Relaxed structures from a DFT study of O3 adsorbed on bare Re(0001)

They can include metastable forms and reference structures, such as a clean host or a free molecule. Learned potentials proposed many of the starting structures, and made any amorphous part.

A slab (O3Re64), relaxed in r2SCAN+rVV10 with the first 32 atoms held:
67
Lattice="11.0061 0 0 -5.503 9.5315 0 0 0 24" pbc="T T F"
Re 0 1.589 5
Re 2.752 1.589 5
Re 5.503 1.589 5
Re 8.255 1.589 5
Re -1.376 3.971 5
Re 1.376 3.971 5
Re 4.127 3.971 5
Re 6.879 3.971 5
Re -2.752 6.354 5
Re 0 6.354 5
Re 2.752 6.354 5
Re 5.503 6.354 5
Re -4.127 8.737 5
Re -1.376 8.737 5
Re 1.376 8.737 5
Re 4.127 8.737 5
Re 1.376 0.794 7.226
Re 4.127 0.794 7.226
Re 6.879 0.794 7.226
Re 9.63 0.794 7.226
Re 0 3.177 7.226
Re 2.752 3.177 7.226
Re 5.503 3.177 7.226
Re 8.255 3.177 7.226
Re -1.376 5.56 7.226
Re 1.376 5.56 7.226
Re 4.127 5.56 7.226
Re 6.879 5.56 7.226
Re -2.752 7.943 7.226
Re 0 7.943 7.226
Re 2.752 7.943 7.226
Re 5.503 7.943 7.226
Re -0.002 1.589 9.497
Re 2.756 1.59 9.505
Re 5.503 1.584 9.506
Re 8.256 1.59 9.52
Re -1.378 3.968 9.495
Re 4.11 3.959 9.526
Re 6.877 3.97 9.508
Re -2.755 6.351 9.513
Re 0.003 6.358 9.505
Re 2.732 6.352 9.52
Re 5.497 6.352 9.506
Re -4.129 8.738 9.514
Re -1.379 8.736 9.495
Re 1.371 8.744 9.504
Re 4.126 8.74 9.512
Re 1.404 3.989 9.607
Re 1.385 0.786 11.583
Re 4.133 0.793 11.595
Re 6.877 0.79 11.592
Re 9.635 0.791 11.604
Re -0.013 3.165 11.566
Re 5.495 3.174 11.582
Re 8.256 3.177 11.596
Re -1.38 5.566 11.584
Re 4.144 5.564 11.566
Re 6.876 5.55 11.598
Re 2.751 7.931 11.58
Re 5.494 7.942 11.608
Re -2.737 7.951 11.603
Re -0.002 7.951 11.591
Re 2.75 3.145 11.849
Re 1.343 5.577 11.841
O 1.412 5.385 13.748
O 2.643 3.347 13.756
O 2.066 4.379 14.525

A slab (O3Re64), relaxed in r2SCAN+rVV10 with the first 32 atoms held:
67
Lattice="11.0061 0 0 -5.503 9.5315 0 0 0 24" pbc="T T F"
Re 0 1.589 5
Re 2.752 1.589 5
Re 5.503 1.589 5
Re 8.255 1.589 5
Re -1.376 3.971 5
Re 1.376 3.971 5
Re 4.127 3.971 5
Re 6.879 3.971 5
Re -2.752 6.354 5
Re 0 6.354 5
Re 2.752 6.354 5
Re 5.503 6.354 5
Re -4.127 8.737 5
Re -1.376 8.737 5
Re 1.376 8.737 5
Re 4.127 8.737 5
Re 1.376 0.794 7.226
Re 4.127 0.794 7.226
Re 6.879 0.794 7.226
Re 9.63 0.794 7.226
Re 0 3.177 7.226
Re 2.752 3.177 7.226
Re 5.503 3.177 7.226
Re 8.255 3.177 7.226
Re -1.376 5.56 7.226
Re 1.376 5.56 7.226
Re 4.127 5.56 7.226
Re 6.879 5.56 7.226
Re -2.752 7.943 7.226
Re 0 7.943 7.226
Re 2.752 7.943 7.226
Re 5.503 7.943 7.226
Re -0.005 1.589 9.487
Re 5.508 1.59 9.485
Re 8.254 1.589 9.52
Re -1.379 3.966 9.52
Re 1.368 3.964 9.497
Re 4.133 3.966 9.495
Re 6.879 3.967 9.52
Re -2.753 6.343 9.485
Re -0.009 6.349 9.501
Re 5.509 6.347 9.495
Re 2.751 6.352 9.499
Re 1.373 8.742 9.501
Re 4.127 8.742 9.497
Re 2.751 1.587 9.562
Re -4.129 8.733 9.562
Re -1.379 8.735 9.567
Re 6.907 0.802 11.589
Re 9.608 0.799 11.59
Re -0.019 3.188 11.59
Re 2.754 3.234 11.633
Re 5.525 3.186 11.59
Re 8.253 3.173 11.639
Re -1.372 5.524 11.589
Re 4.138 5.55 11.582
Re 6.879 5.529 11.591
Re 1.369 5.552 11.582
Re 0.056 7.906 11.634
Re 2.752 7.946 11.583
Re 5.452 7.906 11.632
Re 1.296 0.837 11.68
Re 4.217 0.837 11.687
Re -2.747 7.837 11.687
O 2.75 1.647 12.843
O -4.182 8.702 12.842
O -1.326 8.703 12.844

A slab (O3Re64), relaxed in rev-vdW-DF2 with the first 32 atoms held:
67
Lattice="11.06 0 0 -5.53 9.5782 0 0 0 24.1176" pbc="T T F"
Re 0 1.597 5.024
Re 2.765 1.597 5.024
Re 5.53 1.597 5.024
Re 8.295 1.597 5.024
Re -1.383 3.99 5.024
Re 1.383 3.99 5.024
Re 4.147 3.99 5.024
Re 6.913 3.99 5.024
Re -2.766 6.385 5.024
Re 0 6.385 5.024
Re 2.766 6.385 5.024
Re 5.53 6.385 5.024
Re -4.147 8.78 5.024
Re -1.383 8.78 5.024
Re 1.383 8.78 5.024
Re 4.147 8.78 5.024
Re 1.383 0.798 7.261
Re 4.147 0.798 7.261
Re 6.913 0.798 7.261
Re 9.677 0.798 7.261
Re 0 3.193 7.261
Re 2.765 3.193 7.261
Re 5.53 3.193 7.261
Re 8.295 3.193 7.261
Re -1.383 5.587 7.261
Re 1.383 5.587 7.261
Re 4.147 5.587 7.261
Re 6.913 5.587 7.261
Re -2.766 7.982 7.261
Re 0 7.982 7.261
Re 2.765 7.982 7.261
Re 5.53 7.982 7.261
Re -0.006 1.589 9.534
Re 5.536 1.593 9.549
Re -1.392 3.986 9.536
Re 5.525 6.384 9.545
Re -1.38 8.787 9.539
Re 1.383 8.796 9.544
Re 2.765 1.618 9.576
Re 8.298 1.6 9.564
Re 1.405 4.014 9.573
Re 4.131 3.974 9.564
Re 6.906 3.989 9.556
Re -2.772 6.381 9.559
Re 0.021 6.377 9.566
Re 2.737 6.388 9.558
Re -4.151 8.777 9.561
Re 4.145 8.785 9.556
Re 1.382 0.784 11.634
Re 4.15 0.774 11.637
Re 6.911 0.79 11.64
Re 0.043 3.221 11.609
Re 5.545 3.193 11.634
Re -1.383 5.588 11.641
Re 4.099 5.57 11.601
Re -0.001 7.968 11.638
Re 2.772 7.984 11.641
Re 9.693 0.818 11.66
Re 8.32 3.201 11.651
Re 6.888 5.582 11.658
Re -2.754 7.978 11.658
Re 5.514 7.965 11.664
Re 2.784 3.164 12.039
Re 1.351 5.633 12.237
O 2.854 3.028 13.848
O 1.32 5.697 13.941
O 2.967 2.87 15.101

A slab (O3Re64), relaxed in vdW-DF2 with the first 32 atoms held:
67
Lattice="11.3362 0 0 -5.6681 9.8175 0 0 0 24.72" pbc="T T F"
Re 0 1.637 5.15
Re 2.835 1.637 5.15
Re 5.668 1.637 5.15
Re 8.503 1.637 5.15
Re -1.417 4.09 5.15
Re 1.417 4.09 5.15
Re 4.251 4.09 5.15
Re 7.085 4.09 5.15
Re -2.835 6.545 5.15
Re 0 6.545 5.15
Re 2.835 6.545 5.15
Re 5.668 6.545 5.15
Re -4.251 8.999 5.15
Re -1.417 8.999 5.15
Re 1.417 8.999 5.15
Re 4.251 8.999 5.15
Re 1.417 0.818 7.443
Re 4.251 0.818 7.443
Re 7.085 0.818 7.443
Re 9.919 0.818 7.443
Re 0 3.272 7.443
Re 2.835 3.272 7.443
Re 5.668 3.272 7.443
Re 8.503 3.272 7.443
Re -1.417 5.727 7.443
Re 1.417 5.727 7.443
Re 4.251 5.727 7.443
Re 7.085 5.727 7.443
Re -2.835 8.181 7.443
Re 0 8.181 7.443
Re 2.835 8.181 7.443
Re 5.668 8.181 7.443
Re -0.006 1.627 9.774
Re 5.676 1.633 9.793
Re 8.506 1.641 9.807
Re 2.835 1.663 9.825
Re -1.429 4.087 9.777
Re 1.44 4.118 9.813
Re 4.229 4.069 9.813
Re 7.077 4.089 9.798
Re -2.843 6.541 9.804
Re 0.025 6.536 9.809
Re 2.8 6.547 9.802
Re 5.662 6.544 9.786
Re -4.255 8.996 9.804
Re -1.415 9.008 9.778
Re 1.419 9.017 9.787
Re 4.248 9.005 9.799
Re 1.413 0.804 11.923
Re 4.254 0.787 11.927
Re 7.082 0.809 11.93
Re 0.059 3.314 11.895
Re 5.69 3.274 11.925
Re 8.532 3.283 11.94
Re -1.418 5.726 11.933
Re 4.182 5.703 11.888
Re 7.052 5.725 11.949
Re -2.821 8.177 11.948
Re 0.004 8.161 11.927
Re 2.845 8.185 11.934
Re 9.937 0.845 11.95
Re 5.651 8.161 11.953
Re 2.863 3.237 12.382
Re 1.379 5.786 12.605
O 2.96 3.062 14.215
O 1.346 5.845 14.329
O 3.154 2.796 15.477

A slab (O3Re64), relaxed in rev-vdW-DF2 with the first 32 atoms held:
67
Lattice="11.06 0 0 -5.53 9.5782 0 0 0 24.1176" pbc="T T F"
Re 0 1.597 5.024
Re 2.765 1.597 5.024
Re 5.53 1.597 5.024
Re 8.295 1.597 5.024
Re -1.383 3.99 5.024
Re 1.383 3.99 5.024
Re 4.147 3.99 5.024
Re 6.913 3.99 5.024
Re -2.766 6.385 5.024
Re 0 6.385 5.024
Re 2.766 6.385 5.024
Re 5.53 6.385 5.024
Re -4.147 8.78 5.024
Re -1.383 8.78 5.024
Re 1.383 8.78 5.024
Re 4.147 8.78 5.024
Re 1.383 0.798 7.261
Re 4.147 0.798 7.261
Re 6.913 0.798 7.261
Re 9.677 0.798 7.261
Re 0 3.193 7.261
Re 2.765 3.193 7.261
Re 5.53 3.193 7.261
Re 8.295 3.193 7.261
Re -1.383 5.587 7.261
Re 1.383 5.587 7.261
Re 4.147 5.587 7.261
Re 6.913 5.587 7.261
Re -2.766 7.982 7.261
Re 0 7.982 7.261
Re 2.765 7.982 7.261
Re 5.53 7.982 7.261
Re -0.006 1.6 9.532
Re 5.534 1.602 9.531
Re 1.374 3.987 9.539
Re 4.153 3.989 9.538
Re -2.768 6.379 9.531
Re -0.009 6.384 9.542
Re 2.764 6.386 9.539
Re 5.535 6.381 9.537
Re 1.379 8.788 9.542
Re 4.147 8.789 9.539
Re 2.764 1.599 9.604
Re 8.294 1.601 9.562
Re -1.387 3.99 9.562
Re 6.912 3.991 9.562
Re -4.151 8.779 9.604
Re -1.386 8.782 9.609
Re 6.941 0.811 11.644
Re 9.655 0.809 11.646
Re -0.021 3.207 11.646
Re 5.553 3.206 11.646
Re -1.379 5.556 11.644
Re 1.376 5.583 11.634
Re 4.157 5.582 11.635
Re 6.912 5.561 11.646
Re 2.765 7.989 11.634
Re 1.304 0.844 11.734
Re 4.236 0.843 11.74
Re 8.292 3.194 11.691
Re 2.766 3.255 11.685
Re -2.76 7.882 11.74
Re 0.058 7.948 11.686
Re 5.477 7.95 11.685
O 2.764 1.664 12.904
O -4.207 8.747 12.904
O -1.325 8.747 12.906

A slab (O3Re64), relaxed in vdW-DF2 with the first 32 atoms held:
67
Lattice="11.3362 0 0 -5.6681 9.8175 0 0 0 24.72" pbc="T T F"
Re 0 1.637 5.15
Re 2.835 1.637 5.15
Re 5.668 1.637 5.15
Re 8.503 1.637 5.15
Re -1.417 4.09 5.15
Re 1.417 4.09 5.15
Re 4.251 4.09 5.15
Re 7.085 4.09 5.15
Re -2.835 6.545 5.15
Re 0 6.545 5.15
Re 2.835 6.545 5.15
Re 5.668 6.545 5.15
Re -4.251 8.999 5.15
Re -1.417 8.999 5.15
Re 1.417 8.999 5.15
Re 4.251 8.999 5.15
Re 1.417 0.818 7.443
Re 4.251 0.818 7.443
Re 7.085 0.818 7.443
Re 9.919 0.818 7.443
Re 0 3.272 7.443
Re 2.835 3.272 7.443
Re 5.668 3.272 7.443
Re 8.503 3.272 7.443
Re -1.417 5.727 7.443
Re 1.417 5.727 7.443
Re 4.251 5.727 7.443
Re 7.085 5.727 7.443
Re -2.835 8.181 7.443
Re 0 8.181 7.443
Re 2.835 8.181 7.443
Re 5.668 8.181 7.443
Re -0.004 1.638 9.773
Re 5.669 1.641 9.771
Re 8.5 1.641 9.803
Re -1.422 4.09 9.803
Re 1.41 4.087 9.782
Re 4.255 4.089 9.78
Re 7.085 4.091 9.803
Re -2.837 6.542 9.771
Re -0.008 6.545 9.785
Re 2.833 6.546 9.78
Re 5.671 6.542 9.78
Re 1.413 9.006 9.785
Re 4.251 9.007 9.782
Re 2.833 1.639 9.86
Re -4.254 8.998 9.86
Re -1.421 9.002 9.865
Re 7.117 0.833 11.932
Re 9.893 0.831 11.934
Re -0.023 3.29 11.934
Re 5.693 3.289 11.935
Re -1.413 5.693 11.932
Re 1.41 5.723 11.923
Re 4.261 5.722 11.924
Re 7.084 5.697 11.935
Re 2.834 8.19 11.923
Re 1.318 0.876 12.037
Re 4.36 0.876 12.043
Re 2.835 3.347 11.98
Re 8.498 3.276 11.982
Re -2.829 8.059 12.043
Re 0.067 8.143 11.98
Re 5.605 8.144 11.98
O 2.833 1.712 13.21
O -4.316 8.963 13.21
O -1.355 8.964 13.211
